{"compound": "Cu2Al2SeS3", "space_group": "C2", "method": "DFT (r2SCAN)", "density [g/cm3]": 3.88, "energy above the lowest-energy combination of other phases [meV atom⁻¹]": 5, "atomisation energy per atom [eV/atom]": 4.21}
{"compound": "TiCrC2", "space_group": "R-3m", "method": "r2SCAN+rVV10", "density [g/cm3]": 5.50, "energy above the lowest-energy combination of other phases [meV atom⁻¹]": 65, "atomisation energy per atom [eV/atom]": 6.48, "N(E_F) [per eV per atom]": 0.38}
{"compound": "BaBiO(BO3)", "space_group": "Pna2_1", "method": "DFT (r2SCAN)", "density [g/cm3]": 6.67, "energy above the lowest-energy combination of other phases [meV atom⁻¹]": 52, "atomisation energy per atom [eV/atom]": 5.47}
{"compound": "LiAg4Sb", "space_group": "Cmmm", "method": "DFT (r2SCAN)", "density [g/cm3]": 8.55, "energy above the lowest-energy combination of other phases [meV atom⁻¹]": 43, "atomisation energy per atom [eV/atom]": 2.73, "N(E_F) [per eV per atom]": 0.29}
{"compound": "Co2VGe", "space_group": "Fm-3m", "method": "DFT (r2SCAN)", "density [g/cm3]": 8.55, "energy above the lowest-energy combination of other phases [meV atom⁻¹]": 37, "atomisation energy per atom [eV/atom]": 4.74, "N(E_F) [per eV per atom]": 0.73}
{"compound": "BaSrZrSnO6", "space_group": "P4/nmm", "method": "r2SCAN+rVV10", "density [g/cm3]": 6.27, "energy above the lowest-energy combination of other phases [meV atom⁻¹]": 38, "atomisation energy per atom [eV/atom]": 6.17}
{"compound": "spinel ZnSc2O4", "method": "DFT (LDA)", "density [g/cm3]": 4.58, "energy above the lowest-energy combination of other phases [meV atom⁻¹]": 47}
{"compound": "LaBiMg4O8", "space_group": "P2221", "system": "no spin", "method": "DFT (r2SCAN)", "density [g/cm3]": 5.26, "atomisation energy per atom [eV/atom]": 5.03}